crystal, symmetry, system, method, remark, result
H-terminated 4H-SiC(0001) (one H per surface Si atom), -, "reaction Si-H* + MoO2Cl2 → Si-(MoO2Cl2·H)*, surface cell area 0.98 nm², p = 10 Pa", transition-state theory on ωB97M-V//r2SCAN+rVV10, "r2SCAN+rVV10 missed its lab check on sticking probabilities; on the hexagonally stacked one of this polytype's two terraces; the product can fall back, so it assumes a further step that takes 1 s", "log10(r_net / s⁻¹) per site at 150 °C, competing reactions neglected -11.5; log10(r_net / s⁻¹) per site at 250 °C, competing reactions neglected -9.4; log10(r_net / s⁻¹) per site at 350 °C, competing reactions neglected -8.0; log10(r_net / s⁻¹) per site at 450 °C, competing reactions neglected -7.6"
Mo_i in a-SiOCN:H (11% H), -, mean over the most stable site of each cell, HSE06 on r2SCAN geometries, not checked against measurements; the glass is a bond-switching model, (+3/+2) charge transition level above the VBM 0.35 eV; (+2/+1) charge transition level above the VBM 1.64 eV; (+1/0) charge transition level above the VBM 2.71 eV
"hydroxylated wurtzite ZnO(0001), with 5.6 bridging OH per nm²", -, "surface Zn atom (bonded to 5 O; 1.2 Å below the adsorbate-free surface's top heavy atom; one of 2 alike) beside reacted EtSH (split into C2H5S (on Zn) and H (on O)), coverage 0.92 per nm²", r2SCAN ΔSCF on r2SCAN+rVV10 geometries, "its lab check passed, but had no case like this; the slab has an unscreened polarization field; the slab's own field lowers the top's lines by roughly 0.2 eV against the substrate's; other products may be lower", E_B(Zn 2p3/2) − E_B(substrate Zn 2p3/2) 0.19 eV; initial-state component of the Zn 2p3/2 binding energy shift with respect to the substrate line -0.17 eV
2H-WS2, P63/mmc, C_W center, r2SCAN+rVV10 with HSE06 band edges, such peaks were too low in GaN, photoluminescence peak energy for radiative recombination of a conduction-band electron with the defect in charge state 0 0.86 eV
"wurtzite AlN alloyed with Ca and Sn at 4.17% and 4.17% of the cation sites, respectively", -, "zero pressure, one Al44Ca2Sn2N48 SQS", r2SCAN+rVV10, this method missed its lab check, thickness coupling coefficient kt² 7.5 %
HCl adsorbed on the Co/Si-terminated CoSi2(110) surface, -, -, optB88-vdW//rev-vdW-DF2, the same calculation in rev-vdW-DF2 missed its lab check, adsorption energy E_ads (negative = bound) -0.31 eV
fragmentation of an isolated Mo(NH2)2 molecule into Mo(NH2)⁻ and NH2 upon electron attachment, -, -, ωB97M-V//ωB97X-D3(BJ), not checked against measurements, thermochemical reaction threshold ΔE(0 K) 2.99 eV
Al3Sc, Pm-3m, Cr on Sc's site at the coherent twin boundary on (111), RPBE on r2SCAN geometries, not checked against measurements; the reference site may not be converged, "ΔE_seg (site adjacent to the fault plane, nearest position, negative = segregation favored) -0.016 eV; segregation energy at the lowest-energy site near the fault (negative = bound) -0.079 eV"
In-doped tetragonal (P42/nmc) HfO2 with In on 6.25% of cation sites and compensating vacancies on 1.56% of O sites, -, "coherent with the (111) plane of the polar phase at +2% biaxial strain, in its own most stable orientation, one SQS supercell (Hf30In2O63)", HSE06 on r2SCAN+rVV10 geometries, "not checked against measurements; the tetragonal cell is distorted, and is tetragonal only on average", calculated band gap E_g (counting any defect levels) 5.3 eV
W, Im-3m, "Y on W's site at the 1/2⟨111⟩ edge dislocation, slip vector 1/2⟨111⟩ on (110), line sense along ⟨112⟩, one defect per 7.7 Å of dislocation length", r2SCAN on PBEsol geometries, this method missed its lab check, "defect–dislocation interaction energy, with attraction counted as positive 2.48 eV"
β-Si3N4, -, "Sb_N center, charge -3, spin 1/2, on the N site with 3 Si at a mean 1.74 Å, about C1 symmetry, nucleus: Si with 4 N at 1.71 to 1.82 Å, 2.69 Å from the atom with the most spin", DD-PBE0 on HSE06 geometries, this charge is never the stable one, Voronoi spin population of the atom 0.051 electrons
aqueous [Au(NH3)3(H2O)]³⁺, -, "square planar, singlet", B3LYP-D4/C-PCM with 12 explicit outer waters, -, average Au–NH3 bond length 2.042 Å; average Au–OH₂ bond length 2.031 Å; number of solute–outer water hydrogen bonds with the solute as donor 10; number of HOH···solute hydrogen bonds from the outer waters 0.00
CH2C(CH)OH* on Ru(10-11), -, -, RPBE//rev-vdW-DF2, the same calculation in rev-vdW-DF2 missed its lab check, "ΔE_f (vs. CH4(g), H2O(g), H2(g)) 3.65 eV"
cobalt at the coincidence-lattice interface between the (001) faces of Cu and TiN, -, "Cu replaced by a solute atom 0.9 Å from the interface, coverage one solute per 0.83 nm², 13 and 9 surface cells matched, relative rotation 33.7°, TiN strained 1.5% and 1.5%", DFT (r2SCAN), "not checked against measurements; an idealized interface, with no sites tried inside the TiN", E_seg vs. substitutional solute in bulk Cu (E_seg < 0: segregation favored) -0.31 eV
(0001)-oriented α-Al2O3 with a hydroxylated surface (15.3 bridging OH sites/nm²), -, "band of the torsion of OH bonded to Mo (mixed with the bend of OH bonded to two Al; one mode per cell) at the reacting site after the step O-MoF5* + H2O → O-MoF4(OH)* + HF (earlier: MoF6 binds at O-H and loses F as HF), lateral cell size 1.4 nm²", r2SCAN+rVV10, "the product may have lower forms; less sure, as it couples to atoms that were held", proportion of the band due to the named motion 50 %
"wurtzite Al0.67Sc0.33N with substitutional Zn on 6.25% of cations, charge-compensated by N vacancies on 2.08% of the N sublattice", -, "zero pressure, one Al29Sc16Zn3N47 SQS", r2SCAN+rVV10, -, average Bader charge of Al 2.49 e; average Bader charge of Sc 1.88 e; average Bader charge of Zn 1.00 e; average Bader charge of N -2.24 e
a-In–Ga–Zn–O with cation ratio In:Ga:Zn = 1:1:2, -, "Zn atom (neighbours O at 1.95, 1.98 and 2.11 Å; nearest metal Zn at 2.73 Å; 2.84 Å from the defect) with the most spin in its sphere at an O vacancy holding one H (charge 0; as H on metal; the missing O was bonded to 1 Ga and 2 Zn; nearest metals Ga at 1.8 Å, Zn at 2.1 Å, Zn at 2.7 Å, Zn at 2.8 Å and Zn at 3.7 Å)", DFT (r2SCAN), a learned potential made the glass; it may ionize in a larger cell; this form is never the stable one in HSE06, s-orbital spin population in the atom's PAW sphere 0.091 electrons; spin-up minus spin-down p occupancy of the atom's PAW sphere 0.050 electrons; local d spin magnetization in the PAW sphere -0.001 electrons
hydroxylated m-HfO2(-111) slab with 2.3 singly coordinated and 2.3 bridge-bonded OH groups per nm² of surface, -, "surface Hf atom (bonded to 6 O, and to C of the adsorbate; 1.6 Å below the adsorbate-free surface's top heavy atom) beside intact adsorbed AlEt3, adsorbate coverage of 0.76 per nm²", HSE06 ΔSCF on r2SCAN+rVV10 geometries, "its lab check passed, but had no case like this; its calibration, in a metal, may not carry over; a bond of the surface opens; less sure for a transition metal in a compound", "Hf 4f7/2 binding energy (referenced to the vacuum level of the adsorbate-free surface, calibrated to one measured line) 21.36 eV"
Rh adatom on Rh-terminated Pnma Rh2Si(100), -, most stable bulk-truncated termination, DFT (r2SCAN), not checked against measurements, E_f^eff at 300 °C (relative to stoichiometric bulk) 0.49 eV
otherwise hydrogen-covered silicon (111) surface, -, "reaction Ge2H6(g) → Ge2H5* + H* (dissociative adsorption) at two neighbouring top atoms (bare Si and bare Si), 1.15 nm² slab cell", r2SCAN+rVV10, not checked against measurements, "adsorption energy prior to reaction, negative for binding -0.36 eV; energy change on going from the separated reactants to the product -2.75 eV"
gaseous phenol, -, "C atom (bonded to H and 2 C; the highest in binding energy of 3 such; one of 2 alike), molecule in isolation", r2SCAN+rVV10, -, d_C-H 1.08 Å; bond length d(C-C) 1.39 Å
HBr adsorbed on the clean La2O3(0001) surface of the hexagonal phase, -, "intact molecule, surface coverage 0.83 nm^-2", HSE06-D3//r2SCAN+rVV10, "not checked against measurements; at best metastable, as a reacted form is lower in r2SCAN+rVV10", adsorption energy (negative if bound) -0.39 eV
α-quartz SiO2(0001) with a geminal silanol density of 9.7 nm⁻², -, "surface O atom (bonded to H and Si, and to Hf of the adsorbate; donating an H bond to O; 0.1 Å above the adsorbate-free surface's top heavy atom) beside the adsorbed product of the step O-H* + HfCl4 → O-HfCl3* + HCl, adsorbate coverage of 0.70 per nm²", r2SCAN+rVV10, the product may have lower forms, d_O-H 0.99 Å; d_O-Si 1.67 Å; O–Hf bond length to the adsorbate 2.28 Å; H···O distance of the donated hydrogen bond 1.87 Å
gas-phase dissociative electron attachment e⁻ + Ru(allyl)2(cod) → Ru(allyl)(cod) + allyl⁻, -, "cod: 1,5-cyclooctadiene", PBE0-D3(BJ)//ωB97X-D3(BJ), not checked against measurements, thermochemical reaction threshold ΔE(0 K) 1.87 eV